hydroxylated rutile SnO2(110), with 4.7 terminal OH and 4.7 bridging OH per nm², Si atom (in Cl5Si2; bonded to 2 Cl and Si, and to O of the surface) of the adsorbed product of the step O-H* + Si2Cl6 → O-Si(SiCl3)Cl2* + HCl (SiCl3 = trichlorosilyl), coverage 0.78 per nm²
functional: r2SCAN ΔSCF on r2SCAN+rVV10 geometries
remark: its lab check passed, but had no case like this; the product may have lower forms
core-level Si 2p3/2 binding energy (from the vacuum level of the adsorbate-free surface, calibrated to one measured line): 107.43 eV